DFT results

formula & symmetry & case & theory & remark & result \\
\hline
Co & Fm-3m & (111) surface, 8.0 Å film & r²SCAN & - & magnetic moment 1.79 μB per atom \\
CuLuO₂ & #194 & lutetium-site strontium, site fraction 1/8 & r2SCAN+D3(BJ)-ATM & - & total spin moment per cell 1 μB; highest spin moment of any atom 0.121 μB \\
Fe4CoPdNi2 & Pm & - & vdW-DF2 & - & DOS within ~0.4 eV of EF 0.931 states/eV per atom; spin polarisation near the Fermi level -47.27 %; highest spin moment of any atom 2.658 μB \\
VHf₂NaF₁₁ & #12 & fluorine-site oxygen (site 1 of 5), site fraction 1/22 & PBEsol & - & total spin moment per cell 5 μB; highest spin moment of any atom 1.990 μB \\
L21 GaCo₂Nb & - & (110) slab, 4.2 Å thick layer & PBEsol & - & DOS within ~0.2 eV of EF 1.164 states/eV per atom; highest spin moment of any atom 0.000 μB \\
Y₆N₅F & #12 & (010) slab, 10.3 Å thick layer & r²SCAN & - & surface energy 2.54 J/m² \\
InAgP₂Se₆ & #163 & nanosheet, 1 layer thick & HISS & - & calculated band-gap energy 2.31 eV \\
Cu₂AgRu & #156 & (11-20) slab, 8.0 Å thick layer & HSE06 & doubtful: it includes the strain energy of another functional's geometry & surface energy 1.40 J/m² \\
Bi₂In₃Ca & #15 & (110) slab, 11.2 Å thick layer & PBEsol & - & surface energy 0.43 J/m² \\
PaP₂ & #129 & protactinium-site strontium, site fraction 1/8 & r²SCAN & doubtful & ΔE_sub 1.08 eV \\
PtCo₂Ti & #123 & neutral titanium vacancy, 32-atom supercell, referenced to the pure elements & PBEsol & doubtful: the cells may be in different spin or electronic states, so their differences needn't come from the stated change & E_f 4.61 eV \\
Hf4S3Se3Te2 & Cm & As substituting for Se (site 2 of 3), 1 in 6 & r2SCAN+D3(BJ) & - & DOS within ~0.4 eV of EF 0.147 states/eV per atom \\
Hf3TiS4Se4 & Cm & sheet, 1 layer & rVV10 & - & E_vac − E_VBM 5.83 eV \\
In₃PtY₄ & #123 & - & r2SCAN+SOC & - & DOS within ~0.2 eV of EF 0.562 states/eV per atom \\
Mg4MnNi7 & P2/m & far pair & SevenNet-0 (machine-learned potential) & - & pair interaction energy (negative = attractive) -0.016 eV \\
AlTlPo₂ & #140 & (101) slab, 10.7 Å thick layer & PBEsol & - & calculated band-gap energy 0.74 eV \\
Pd₆Ca₂As₃ & #157 & neutral antisite arsenic on the palladium sublattice (10-fold site), periodic cell with 33 atoms & HSE06 & - & DOS within ~0.4 eV of EF 0.249 states/eV per atom \\
ReWSe₄ & #59 & nanosheet, 1 layer thick & LDA & - & DOS within ~0.2 eV of EF 0.426 states/eV per atom \\
TiHfSSe₃ & - & nanosheet & r²SCAN & - & cell length a 3.642 Å; length of lattice vector b 6.303 Å; z_max − z_min of the atomic positions 3.151 Å \\
Zn₈S₃Te₅ & #6 & - & DD-r2SCANH & - & calculated maximum bandgap in the neighbourhood of the Fermi energy 1.739 eV; calculated HOMO-LUMO energy gap ΔEHL 1.739 eV \\
InNi₂Lu₂ & #127 & (100) slab, 7.2 Å thick layer & r2SCAN+SOC & doubtful & DOS within ~0.2 eV of EF 0.676 states/eV per atom \\
GaAgMg₂S₄ & #121 & - & LDA & - & median optical transition energy 6.087 eV \\
MgZn7S4Se4 & P1 & Cu substituting for Zn (site 2 of 7), 1 in 14 & LDA & doubtful & total spin moment per cell 0.222 μB; highest spin moment of any atom 0.071 μB \\
C₂HO₂ & #11 & oxygen-site bromine (site 4 of 4), site fraction 1/16 & vdW-DF & doubtful: it includes the strain energy of another functional's geometry & ΔE_sub 3.64 eV \\